Simulation summary

film of orthorhombic MoO<sub>3</sub> (100) on monoclinic AlNbO<sub>4</sub> (001)
functional: r2SCAN+rVV10 with HSE06 band edges
valence offset (film less substrate): -1.64 eV
conduction offset (film less substrate): -3.55 eV

I4/mmm Ba2ZrS4(001) on Fm-3m Rb2TeCl6(110), fit 2
functional: r2SCAN+rVV10 with HSE06 band edges
valence offset (film less substrate): 2.01 eV
conduction offset (film less substrate): 0.298 eV